{"formula": "nitrogen incorporated in place of oxygen in a low-density amorphous InGaZnO4 network (mass density 5.24 g/cm³)", "case": "charge +1, as N bonded to an O, with O bonded to Ga at 1.94 Å, Zn at 2.11 Å, and N bonded to Ga at 1.95 Å, In at 2.13 Å, Zn at 2.45 Å", "xc": "DFT-r2SCAN", "remark": "a learned potential made the glass; the holes would rather be in the valence band", "bond length d(O-N) [Å]": 1.536, "wavenumber of the highest harmonic normal mode of the defect in a frozen host [1/cm]": 742, "Bader effective charge of that O [e]": -0.89, "Bader effective charge of that N [e]": -0.84}
{"formula": "substitutional nitrogen impurity (N_O) in an amorphous oxide of In and Zn in the atomic ratio 1:1", "case": "charge +1, as N bonded to an O, with O bonded to Zn at 2.08 Å, In at 2.10 Å, and N bonded to Zn at 2.15 Å, In at 2.23 Å, In at 2.26 Å", "xc": "DFT-r2SCAN", "remark": "a learned potential made the glass; the holes would rather be in the valence band", "bond length d(O-N) [Å]": 1.554, "wavenumber of the highest harmonic normal mode of the defect in a frozen host [1/cm]": 704, "Bader effective charge of that O [e]": -0.89, "Bader effective charge of that N [e]": -0.84}
{"formula": "N on O's site in amorphous In-Zn oxide (In:Zn = 2:1)", "case": "charge +1, as N bonded to an O, with O bonded to Zn at 1.99 Å, Zn at 2.03 Å, Zn at 2.05 Å, and N bonded to Zn at 1.94 Å, Zn at 2.05 Å, In at 2.10 Å", "xc": "DFT-r2SCAN", "remark": "a learned potential made the glass; in a larger cell the conduction band may take its electrons", "bond length d(O-N) [Å]": 1.561, "wavenumber of the highest harmonic normal mode of the defect in a frozen host [1/cm]": 723, "Bader effective charge of that O [e]": -0.91, "Bader effective charge of that N [e]": -0.88}
{"formula": "substitutional nitrogen impurity (N_O) in an amorphous oxide of In and Ga in the atomic ratio 2:1", "case": "charge +1, as N bonded to an O, with O bonded to In at 2.16 Å, In at 2.27 Å, In at 2.60 Å, and N bonded to In at 2.13 Å, In at 2.14 Å, In at 2.20 Å", "xc": "DFT-r2SCAN", "remark": "a learned potential made the glass", "bond length d(O-N) [Å]": 1.497, "wavenumber of the highest harmonic normal mode of the defect in a frozen host [1/cm]": 836, "Bader effective charge of that O [e]": -0.89, "Bader effective charge of that N [e]": -0.87}